First-principles data

With HSE06 on r2SCAN geometries, we obtain for a Zn atom (bonded to 5 O; 2.78 Å from the defect) at interstitial H (charge -1; as a hydroxyl; nearest metals Ga at 2.3 Å, Ga at 2.5 Å, Zn at 2.8 Å, In at 2.9 Å and In at 3.0 Å) in InGaZnO4 with an amorphous structure (remark: such values missed their lab check; a learned potential made the glass; it may ionize in a larger cell; metals trap two of the electrons, and in HSE06 such forms are almost never as stable as charge +1; includes a lasting rearrangement of the glass) a quadrupole coupling C_Q of ⁶⁷Zn of -29.2 MHz.